Calculated properties

Task: estimate the BLYP result for Pb3SnTi2O9 in Cm (-0.5% uniaxial strain along [010]) (remark: doubtful: the cell may not be fully relaxed).
Answer: CBM effective mass 1.23 m₀

Q: What does PBEsol give for elpasolite (dipotassium sodium hexafluoroaluminate) (-1% biaxial strain in the (111) plane)?
A: The CBM effective mass is 0.53 m₀.

Task: estimate the LDA result for ordered Hf0.5Ti0.5O2 in Pmmm (remark: doubtful).
Answer: CBM effective mass 0.90 m₀

Q: What does LDA give for CsNaGe2Br6 in Pm?
A: The CBM effective mass is 0.56 m₀.

Q: What does rev-vdW-DF2 give for ScGe2SbTe5 in P3m1 (remark: doubtful: the k-points may have missed a band edge, or a crossing of bands)?
A: The CBM effective mass is 0.58 m₀.

Task: estimate the PBE+U result for Cu2GaAlO4 in C2/m.
Answer: CBM effective mass 0.45 m₀

Q: What does revPBE give for YSc2InN4 in P4mm (at 7.5 GPa)?
A: The CBM effective mass is 0.27 m₀.

Q: What does PBEsol give for Na4SnO4 in P-1?
A: The CBM effective mass is 0.38 m₀.

Task: estimate the GFN1-xTB (tight binding) result for W3MoS6Se2 in P3m1 (+3% uniaxial strain along [11-20]).
Answer: CBM effective mass 0.83 m₀

Task: estimate the r2SCAN result for SnCO4 in I-4.
Answer: CBM effective mass 0.56 m₀

Task: estimate the PBE result for orthorhombic NaH2N (+4.5% uniaxial strain along [001], other dimensions held).
Answer: CBM effective mass 0.45 m₀

Q: What does PBEsol give for Li2TlBiCl6 in Fm-3m?
A: The CBM effective mass is 1.06 m₀.